Computed values

compound, space group, method, atomic volume [Å³/atom]
orthorhombic TlZr5, Amm2, PET-OMat-S (machine-learned potential), 23.2
rhombohedral TiKTe2, R3m, HSE, 31.0